DFT-HSE06 gives Ir on Zn's site in Zn2SnO4 (P4122) (on the 4a site with 6 O neighbours at a mean 2.13 Å) an emission width at 300 K (electron capture at charge +2) of 0.59 eV.

DD-RSH-CAM gives the Cu<sub>Ge</sub> defect in ordered GeSe<sub>0.25</sub>S<sub>0.75</sub> (P-1, no. 2) (ordered alloy, 2i site coordinated by 2 S and 1 Se, mean distance 2.48 Å) (remark: this method missed its lab check on levels) an emission width at 300 K (electron capture at charge 0) of 0.27 eV.

DFT-HSE06 gives Fe on Dy's site in Dy2O3 (Ia-3) (on the 8a site with 6 O neighbours at a mean 2.28 Å) (remark: this method missed its lab check on levels) an emission width at 300 K (hole capture at charge -1) of 0.68 eV.

DD-RSH-CAM predicts that the Ni<sub>Hf</sub> defect in zircon-type HfSiO<sub>4</sub> (remark: this method missed its lab check on levels) has an emission width at 300 K (electron capture at charge -1) of 0.87 eV.

DD-RSH-CAM predicts that K on Al's site in CuAu-ordered GaAlAs2 (P-4m2) (an ordered alloy) has an emission width at 300 K (electron capture at charge -1) of 0.30 eV.

DD-RSH-CAM gives the Fe<sub>Li</sub> defect in ferroelectric TaLiO<sub>3</sub> (remark: this method missed its lab check on levels) an emission width at 300 K (hole capture at charge +1) of 0.73 eV.

DFT-HSE06 gives Mn on Ge's site in cristobalite-like GeSe2 (I-42d) (remark: this method missed its lab check on levels) an emission width at 300 K (hole capture at charge -2) of 0.28 eV.

DD-RSH-CAM gives the Ti<sub>i</sub> defect in CdTe (remark: a lower state may be missing; this method missed its lab check on levels) an emission width at 300 K (hole capture at charge +1) of 0.25 eV.

DFT-HSE06 predicts that the Fe<sub>i</sub> defect in ζ-Nb<sub>2</sub>O<sub>5</sub> (remark: a lower state may be missing; this method missed its lab check on levels) has an emission width at 300 K (hole capture at charge +2) of 0.70 eV.

DD-RSH-CAM predicts that the As<sub>Zn</sub> defect in cubic ZnS has an emission width at 300 K (hole capture at charge 0) of 0.52 eV.

DFT-HSE06 gives the Rh<sub>Zr</sub> defect in ordered Hf<sub>0.5</sub>Zr<sub>0.5</sub>O<sub>2</sub> (P-1, no. 2) (ordered phase of the alloy) an emission width at 300 K (electron capture at charge 0) of 0.62 eV.

DFT-HSE06 predicts that Pt on B's site in BN (F-43m) has an emission width at 300 K (hole capture at charge -1) of 0.59 eV.

DD-RSH-CAM gives the K<sub>Ga</sub> defect in ordered Ga<sub>0.5</sub>Al<sub>0.5</sub>Sb (P-4m2, no. 115) (ordered phase of the alloy) (remark: a charge may not be stable) an emission width at 300 K (electron capture at charge -1) of 0.29 eV.

DFT-HSE06 gives the Pd<sub>Mg</sub> defect in ordered Mg<sub>0.5</sub>Zn<sub>0.5</sub>Se (P-4m2, no. 115) (ordered phase of the alloy) an emission width at 300 K (hole capture at charge -1) of 0.30 eV.

DFT-HSE06 predicts that the Ru<sub>Ge</sub> defect in rutile GeO<sub>2</sub> (P4<sub>2</sub>/mnm, no. 136) has an emission width at 300 K (electron capture at charge +1) of 0.61 eV.

DD-RSH-CAM predicts that Mo on Al's site in InAlP2 (P-4m2) has an emission width at 300 K (electron capture at charge +1) of 0.30 eV.